Computed values

Compound	Symmetry	Theory	Result
AlTa3N6	I41/amd	DFT-r2SCAN	V/N 12 Å^3/atom
ScRhTiO6	P312	r2SCAN+U	elastic shear modulus 84 GPa; Young modulus 218 GPa
MnZrF8	C2	r2SCAN+U	mean Li half-cell voltage on discharge to 1.5 V 3.42 V; Li storage capacity down to 1.5 V 360 mAh/g; ΔV/V (Li half-cell, discharged to 1.5 V) 8 %
phosphorus monoxide	P-1	r2SCAN+rVV10	V/N 15 Å^3/atom